Computed values

Within r2SCAN+rVV10 on rev-vdW-DF2 geometries, an ordered monolayer of the carboxylic acid C9H18O2 (R-COOH → RCOO* + ½ H2, R = octyl) on bare NiAl(110) (remark: not checked against measurements; a small difference, which magnifies errors) is found to have a differential reaction energy per molecule from 3.46 to 4.33 molecules/nm² (negative = favorable) of -2.2 eV.

Within rev-vdW-DF2, an ordered monolayer of the thiol C11H24OS (R-SH → RS* + H*, R = 11-hydroxyundecyl, H* on a surface anion) on pristine (-111) facet of monoclinic-phase ZrO2 (remark: not checked against measurements; a small difference, which magnifies errors; at one density or more, protons moved, so the layer isn't quite the equation's product) is found to have a differential reaction energy per molecule from 2.25 to 4.51 molecules/nm² (negative = favorable) of -1.8 eV.

Within BEEF-vdW on rev-vdW-DF2 geometries, an ordered monolayer of the thiol C11H24OS (R-SH → RS* + ½ H2, R = 11-hydroxyundecyl) on clean Ni(111) (remark: not checked against measurements; a small difference, which magnifies errors) is found to have a differential reaction energy per molecule from 3.85 to 4.81 molecules/nm² (negative = favorable) of -2.6 eV and a differential reaction energy per molecule from 4.81 to 5.50 molecules/nm² (negative = favorable) of -1.9 eV.

Within optB88-vdW on rev-vdW-DF2 geometries, an ordered monolayer of the sulfonic acid C6H6O3S (R-SO3H → RSO3* + H*, R = phenyl, H* on a surface anion) on bare β-Ga2O3(010) (remark: not checked against measurements; the uncoated surface has a lower, rebuilt form; a small difference, which magnifies errors) is found to have a differential reaction energy per molecule from 1.46 to 2.91 molecules/nm² (negative = favorable) of -2.8 eV and a differential reaction energy per molecule from 2.91 to 4.37 molecules/nm² (negative = favorable) of -2.4 eV.

An ordered monolayer of the thiol C6H6S (R-SH → RS* + ½ H2, R = phenyl) on bare Rh(111) was studied in r2SCAN+rVV10 on rev-vdW-DF2 geometries (remark: not checked against measurements; a small difference, which magnifies errors; at one density or more, a ring has leant over, and binds through its carbons), where its differential reaction energy per molecule from 3.22 to 4.02 molecules/nm² (negative = favorable) equals -1.7 eV and its differential reaction energy per molecule from 4.02 to 4.60 molecules/nm² (negative = favorable) equals -1.5 eV.

Within BEEF-vdW on rev-vdW-DF2 geometries, an ordered monolayer of the carboxylic acid C7HF5O2 (R-COOH → RCOO* + ½ H2, R = pentafluorophenyl) on bare Al(111) (remark: not checked against measurements; a thicker slab binds a little more weakly; a small difference, which magnifies errors) is found to have a differential reaction energy per molecule from 2.90 to 3.63 molecules/nm² (negative = favorable) of -2.9 eV and a differential reaction energy per molecule from 3.63 to 4.15 molecules/nm² (negative = favorable) of -1.7 eV.

An ordered monolayer of the sulfonic acid C12H26O3S (R-SO3H → RSO3* + H*, R = dodecyl, H* on a surface anion) on clean rutile TiO2(110) was studied in rev-vdW-DF2 (remark: not checked against measurements; sensitive to the slab's thickness; a small difference, which magnifies errors; at one density or more, not every molecule is bonded to the surface; at one density or more, protons moved, so the layer isn't quite the equation's product), where its differential reaction energy per molecule from 3.49 to 5.23 molecules/nm² (negative = favorable) equals -1.5 eV.

An ordered monolayer of the sulfonic acid C10H5F17O3S (R-SO3H → RSO3* + H*, R = 1H,1H,2H,2H-perfluorodecyl, H* on a surface anion) on bare hex-La2O3(0001) was studied in rev-vdW-DF2 (remark: not checked against measurements; a small difference, which magnifies errors; at one density or more, includes a rearrangement of the surface), where its differential reaction energy per molecule from 2.49 to 2.99 molecules/nm² (negative = favorable) equals -3.1 eV and its differential reaction energy per molecule from 2.99 to 3.74 molecules/nm² (negative = favorable) equals -3.3 eV.

Within optB88-vdW on rev-vdW-DF2 geometries, an ordered monolayer of the carboxylic acid C19H38O2 (R-COOH → RCOO* + ½ H2, R = octadecyl) on clean Mo(110) (remark: not checked against measurements; a small difference, which magnifies errors; at one density or more, a carboxylate has bent over, and binds through its carbon too) is found to have a differential reaction energy per molecule from 4.09 to 4.77 molecules/nm² (negative = favorable) of -4.3 eV.

An ordered monolayer of the thiol C18H38S (R-SH → RS* + ½ H2, R = octadecyl) on bare WC(0001), ending in W was studied in optB88-vdW on rev-vdW-DF2 geometries (remark: not checked against measurements; a small difference, which magnifies errors), where its differential reaction energy per molecule from 3.90 to 4.55 molecules/nm² (negative = favorable) equals -4.1 eV and its differential reaction energy per molecule from 4.55 to 5.47 molecules/nm² (negative = favorable) equals -2.8 eV.

Within r2SCAN+rVV10 on rev-vdW-DF2 geometries, an ordered monolayer of the phosphonic acid C10H6F17O3P (R-PO(OH)2 → RPO3H* + H*, R = 1H,1H,2H,2H-perfluorodecyl, H* on a surface anion) on clean rutile GeO2(110) (remark: not checked against measurements; sensitive to the slab's thickness; a small difference, which magnifies errors; at one density or more, protons moved, so the layer isn't quite the equation's product) is found to have a differential reaction energy per molecule from 2.24 to 2.80 molecules/nm² (negative = favorable) of -4.0 eV.